Computed values

| crystal | symmetry | system | method | result |
|---|---|---|---|---|
| BrHSeTi | No. 160 | - | GW (G0W0 from HSE06) | calculated minimum direct band gap 2.542 eV |
| CdPb3SeTe3 | No. 8 | biaxially strained by +2% in the (001) plane | DFT-PBEsol | E_strained − E_unstrained 5.864 meV per atom; average of the two in-plane principal stresses (tension taken as positive) 1.521 GPa |
| AgPt6Zr | No. 123 | (001) in-plane biaxial strain of +2.4%, no out-of-plane cell relaxation | MS-PBEl | average DOS within approximately ±0.2 eV of the Fermi level 0.904 states/eV per atom; E_strained − E_unstrained 27.00 meV per atom; average of the two in-plane principal stresses (tension taken as positive) 10.77 GPa |
| CsNaO4Os | No. 82 | under uniaxial strain of +2% in the [001] direction | B1WC | calculated band gap Eg 2.34 eV |